Zn/Nb co-substituted wurtzite GaN with cation-site fractions of 33.3% Zn and 16.7% Nb (0 GPa, Ga24Zn16Nb8N48 quasirandom supercell, single configuration) was studied in DFT (LDA) (remark: the same calculation in r2SCAN+rVV10 missed its lab check), where its ion-clamped dielectric constant perpendicular to c equals 7.33 and its high-frequency dielectric constant parallel to the c axis equals 7.84.

Within HSE06-D3(BJ)//r2SCAN+rVV10, the reaction C2H5* → C2H5(g) (desorption of a radical) at a surface Al atom on H-passivated AlN(0001), except at the reaction site (H-covered to 0.75 monolayer, next to an H-covered Al, 1.00 nm² periodic surface cell) (remark: not checked against measurements) is found to have a desorption energy (E_des) of 3.93 eV.

An O atom (bonded to 2 In, 1 Ga and 1 Zn; 3.91 Å from the defect) at an O vacancy holding one H (charge +1; as H on metal; the missing O was bonded to 2 Ga and 1 Zn; nearest metals Ga at 1.7 Å, Zn at 1.8 Å, Ga at 2.1 Å, Zn at 3.6 Å and In at 3.6 Å) in amorphous InGaZnO4 (cooled at 3 K/ps) was studied in DFT-r2SCAN (remark: not checked against measurements; a learned potential made the glass; includes a lasting rearrangement of the glass; without the cell's charged background, about 0.2 eV higher per unit of positive charge; with the core hole its sign may differ), where its initial-state O 1s core-level binding energy shift relative to the O average in the defect-free film equals 0.26 eV and its change in the atom's initial-state O 1s binding energy on introducing the defect equals 0.11 eV.

the aqueous cleavage of the B-O bond of B(OH)2-OPO(OH)2 (a cluster model of borophosphosilicate glass) by acid hydrolysis with H3O⁺ (1 M etchant, 3 more waters treated explicitly, associative channel) was studied in ωB97M-V/C-PCM//B3LYP-D4 (remark: this method missed its lab check; probably too high, as the hydronium must stay beside the bond), where its Gibbs free energy barrier at 25 °C (largest rise from the reactants or any preceding minimum) equals 53.9 kJ mol⁻¹ and its per-bond log10 TST rate (rate in s⁻¹) for 1 M etchant at T = 25 °C equals 3.4.

Within DFT (LDA), Pca2_1 ZrO2:La with 6.25% La on the cation sublattice and 1.56% compensating plus 1.56% uncompensated V_O on the O sublattice (at zero stress, one Zr30La2O62 SQS realization, spatially uniform switching, roles of polar and spacer layers exchanged) (remark: not checked against measurements) is found to have a transition-state energy for polarization switching, relative to the initial polar state of 41.7 meV per formula unit, an energy of the polarization-reversed state with respect to the starting state, for a fixed dopant arrangement of 34.7 meV per formula unit and a P_s along c (ΔP/2) of 48.5 μC/cm².

Ta(N(CH3)2)3 adsorbed on N-terminated ε-TaN(10-11) was studied in RPBE//rev-vdW-DF2 (remark: the same calculation in rev-vdW-DF2 missed its lab check), where its formation energy ΔE_f with respect to solid tantalum and gaseous CH4, NH3 and H2 equals 5.14 eV.

Within HSE06 ΔSCF on r2SCAN+rVV10 geometries, an In atom (bonded to 3 C, and to O of the surface) of intact adsorbed InMe3 on hydroxyl-covered monoclinic HfO2(-111) with OH densities of 2.3 nm⁻² (terminal) and 2.3 nm⁻² (bridging) (adsorbate coverage of 0.76 per nm²) (remark: not checked against measurements) is found to have an In 3d5/2 core-level shift vs. In bonded to 3 C in gas-phase TMIn of -1.06 eV.

Within harmonic transition-state theory on r2SCAN+rVV10//rev-vdW-DF2, Si2H6* dissociation to 2 SiH3* on Rh(111) pre-covered with 4.0 Cl atoms/nm² (lateral cell area: 1.01 nm²) (remark: the same calculation in rev-vdW-DF2 missed its lab check on clean surfaces' barriers; the path may rise further; any barrier to entering the layer is left out; only an estimate, as no saddle converged; the slab's lower magnetic state isn't used; further bonds break past the saddle) is found to have a common logarithm of the reaction probability per surface collision from the gas phase at 300 °C, layer blocking not included of 0.0.